Simulation summary

crystalline PtTa in contact with a-ZrO2
functional: r²SCAN
remark: a learned potential made the glass
work function Φ of the detached electrode: 4.587 eV
unrelaxed W_sep: 3.713 J/m2

crystalline MoWN2 on amorphous HfO2 with 7 O/nm² between them
functional: r²SCAN
remark: a learned potential made the glass
work function Φ of the detached electrode: 6.378 eV

NbTl in contact with a-Al2O3
functional: r²SCAN
remark: a learned potential made the glass
work function Φ of the detached electrode: 3.759 eV
unrelaxed W_sep: 0.475 J/m2

Ir3Tc on amorphous HfSiO4
functional: r²SCAN
remark: a learned potential made the glass
work function Φ of the detached electrode: 4.881 eV
unrelaxed W_sep: 1.193 J/m2

largely disordered AlLu in contact with a-HfO2, with 4.5 O/nm² at the interface
functional: r²SCAN
remark: a learned potential made the glass
work function Φ of the detached electrode: 3.364 eV

crystalline NbTiC2 in contact with a-HfSiO4, with 4.5 O/nm² at the interface
functional: r²SCAN
remark: a learned potential made the glass
work function Φ of the detached electrode: 4.842 eV

largely disordered AlMg in contact with a-HfO2, with 2 O/nm² at the interface
functional: r²SCAN
remark: a learned potential made the glass
work function Φ of the detached electrode: 3.657 eV
unrelaxed W_sep: 2.893 J/m2

largely disordered TcZr on amorphous ZrO2 with 7 O/nm² between them
functional: r²SCAN
remark: a learned potential made the glass
work function Φ of the detached electrode: 4.002 eV

largely disordered Zr3Rh on amorphous HfSiO4
functional: r²SCAN
remark: a learned potential made the glass
work function Φ of the detached electrode: 3.318 eV
unrelaxed W_sep: 3.206 J/m2

largely disordered Lu3Al in contact with a-ZrO2, with 7 O/nm² at the interface
functional: r²SCAN
remark: a learned potential made the glass
work function Φ of the detached electrode: 3.285 eV

crystalline Mg on amorphous ZrO2
functional: r²SCAN
remark: a learned potential made the glass
work function Φ of the detached electrode: 3.620 eV
unrelaxed W_sep: 2.326 J/m2

crystalline MoAlC2 on amorphous HfSiO4 with 2 O/nm² between them
functional: r²SCAN
remark: a learned potential made the glass
work function Φ of the detached electrode: 4.758 eV
unrelaxed W_sep: 1.744 J/m2

crystalline NbC in contact with a-ZrO2, with 2 O/nm² at the interface
functional: r²SCAN
remark: a learned potential made the glass
work function Φ of the detached electrode: 5.486 eV
unrelaxed W_sep: 3.772 J/m2

crystalline Pd3Ir on amorphous HfO2 with 4.5 O/nm² between them
functional: r²SCAN
remark: a learned potential made the glass
work function Φ of the detached electrode: 6.108 eV
unrelaxed W_sep: 2.012 J/m2

crystalline Hf3TiN4 in contact with a-Al2O3, with 7 O/nm² at the interface
functional: r²SCAN
remark: a learned potential made the glass
work function Φ of the detached electrode: 4.973 eV

crystalline TaZn on amorphous HfO2 with 7 O/nm² between them
functional: r²SCAN
remark: a learned potential made the glass
work function Φ of the detached electrode: 5.014 eV
unrelaxed W_sep: 3.098 J/m2